Computed values

gaseous GaMe2(CH2Ph), name: (benzyl)dimethylgallium by ωB97M-V//ωB97X-D3(BJ) -> carbon 2p content of the orbital vacated by vertical electron removal 88 %, gallium 4p content of the orbital vacated by vertical electron removal 4 %, r.m.s. radius of the orbital that loses an electron on vertical ionisation 2.3 Å